DFT results

Compound	Space group	Method	Result
NiVO4	C2/c	r2SCAN	formation energy -1.86 eV atom⁻¹
Sr2ScTaO6	C2/m	HSE06	total magnetic moment per atom 0.00 μ_B/atom
KAu3S2	P63mc	HSEsol	computed band gap 2.87 eV
LiDyS2	P-3m1	vdW-DF3-opt2	formation energy -1.91 eV atom⁻¹
BaAg3Ge2	P6/mmm	r2SCAN	modulus of elasticity in shear 10 GPa; modulus of elasticity 28 GPa
Ba2PbCeO6	I4/m	r2SCAN	volume per atom 16.4 Å³/atom
Tl2HgSnTe4	I-42m	PBE	total magnetic moment per atom 0.00 μ_B/atom
PdSn2	Pa-3	r2SCAN	total magnetic moment per atom 0.00 μ_B/atom